Computed values

CsCl-type RuAl(110) / about 5 Å of melt-quenched TiN / CsCl-type RuAl(110) junction, mean of 3 small samples, listed from the bottom up, close-packed rows parallel by r2SCAN meta-GGA (remark: this method missed its lab check; a learned potential made the glass; the film has reacted with the leads) → W_sep,rigid at the weakest cut 3.97 J m⁻², work of separation with relaxation, at the weakest rigid cut 2.43 J m⁻²
gallium monoarsenide (GaAs), Al-on-Ga substitution, neutral by r²SCAN + T-matrix and Boltzmann transport (remark: this method missed its lab check) → lattice thermal conductivity (LTC) with 1 × 10^17 defects/cm^3 at T = 300 K 42.6 W m-1 K-1, lattice thermal conductivity at 300 K for a defect concentration of 1 × 10¹⁸ cm⁻³ 42.5 W m-1 K-1, lattice thermal conductivity at 300 K for a defect concentration of 1 × 10¹⁹ cm⁻³ 41.8 W m-1 K-1, lattice contribution to the thermal conductivity at 300 K with 1 × 10²⁰ defects per cm³ 36.7 W m-1 K-1, 300 K lattice thermal conductivity at a defect density of 1E21 cm-3 22.7 W m-1 K-1
dissociative attachment process e + SiHBrI → Br⁻ + SiHI in the gas phase by CCSD(T)//ωB97X-D3(BJ) (remark: not checked against measurements) → reaction threshold energy from thermochemistry at 0 K -0.70 eV
amorphous In-Ga-O with In:Ga = 1:1, O atom (bonded to 3 Ga; 2.88 Å from the defect) at an O vacancy (charge 0; the missing O was bonded to 1 In and 2 Ga; nearest metals Ga at 1.7 Å, Ga at 1.7 Å, In at 2.5 Å, In at 2.9 Å and Ga at 3.2 Å) by r2SCAN meta-GGA (remark: such values missed their lab check; a learned potential made the glass) → nuclear quadrupole coupling constant C_Q of ¹⁷O 4.72 MHz, asymmetry parameter of the nuclear quadrupole interaction 0.15
substitutional nitrogen impurity (N_O) in amorphous In2O3, at an O site originally bonded to In at 2.17 Å, In at 2.18 Å, In at 2.29 Å, In at 2.37 Å by HISS (remark: a learned potential made the glass; not checked against measurements, and a related check on crystals missed; a single hole may be bound too weakly; one site in one model) → E_CBM - E(+/0) 0.43 eV, E_CBM - E(0/-) 0.00 eV, E(+/0) - E_VBM 2.45 eV, E(0/-) - E_VBM 2.88 eV
the gas-phase ligand exchange RhF6 + SiH2Cl2 → RhClF5 + SiH2ClF by PBE0-D3(BJ) on a saddle from the learned potential OrbMol-v2 (remark: not checked against measurements; DFT didn't confirm this saddle) → transition-state electronic energy relative to the separated reactants (quartet path) -16.5 kJ/mol
the reaction RhF6(g) + 3 HCHO(g) → Rh(s) + 3 CO(g) + 6 HF(g) by ωB97M(2) with measured sublimation enthalpies (remark: the same calculation in ωB97M-V missed its lab check) → ΔrH(298 K) -9.75 eV
bare Ru(0001) slab, reaction MoCl5 → MoCl4* + Cl* at a full inhibitor layer of 3-hexyne (bound by hexyne → C6H9* + ½ H2; 3.2 per nm²), 1.57 nm² cell by r²SCAN+rVV10 (remark: not checked against measurements; an unconfirmed saddle) → ΔETS (vs. separated reactants) -1.15 eV, transition-state energy difference between the inhibited and uninhibited surfaces (inhibited − uninhibited, each at its best site) 4.67 eV
isolated slab with 8 metal-atom layers built from bulk P21/c HfO2 in the (110) orientation, with 3 HCl taken up on each face per 38 Å² cell by r²SCAN+rVV10 (remark: not checked against measurements; some molecules are loosely bound and turn easily; sensitive to the arrangement of H) → cation layer 7–8 spacing change vs. bulk (layer 1 on the higher-E_vac side) 3.1 %
cobalt monosilicide (CoSi) [No. 198], isolated 0.44 nm thick (100) slab, 8 atomic layers, both faces Co/Si-terminated and cut 0.87 Å above the next Co/Si layer, 300 K, current along the more conductive in-plane <100> axis by PBEsol + non-self-consistent spin-orbit coupling on rescaled r²SCAN geometries (remark: not checked against measurements; the relaxation wasn't fully converged; functionals differ widely on its moments) → width-normalised Sharvin conductance GSh/W 2.04 G₀/nm, conductance per unit cross-section in the ballistic limit 0.361 ×10¹⁵ S/m², area-normalized ballistic conductance relative to bulk 4.85, conductivity normalised by its bulk value at the same constant τ 5.49
amorphous InGaZnO4, In atom (with a share of the trapped electrons; neighbours O at 2.11, 2.12, 2.26 and 2.41 Å; nearest metal Ga at 2.64 Å; 4.52 Å from the defect) at interstitial H (charge -1; as a hydroxyl; nearest metals Ga at 2.4 Å, Zn at 2.6 Å, In at 2.8 Å, Ga at 3.1 Å and Zn at 3.3 Å) by r2SCAN meta-GGA (remark: not checked against measurements; a learned potential made the glass; metals trap two of the electrons, and in HSE06 such forms are almost never as stable as charge +1; includes a lasting rearrangement of the glass; without the cell's charged background, about 0.2 eV higher per unit of positive charge; with the core hole its sign may differ) → initial-state chemical shift of the In 1s binding energy from its mean in the defect-free film 0.08 eV, In 1s binding energy shift without final-state effects, relative to the same atom in the absence of the defect 0.32 eV
V_O with added H near the a-HfO2/a-InGaZn4O7 interface, 0.6 Å into the amorphous InGaZn4O7 from interface 1 by r2SCAN meta-GGA (remark: one site in one model; the passivant doesn't stay bonded at the defect; its depth differs with its charge; this method missed its lab check) → O–H interatomic distance, q = +3 0.977 Å, harmonic O–H stretching wavenumber in charge state +3 3539 1/cm, fundamental O-H stretch frequency (anharmonic), charge state +3 3313 1/cm, harmonic O-D stretch wavenumber at charge state +3 2577 1/cm, anharmonic O-D stretch wavenumber at charge state +3 2457 1/cm